{"compound": "HfO5W", "space_group": "Pmn21", "system": "+1% biaxial strain in the (010) plane", "method": "RPBE", "electron effective mass m* [m₀]": 0.72}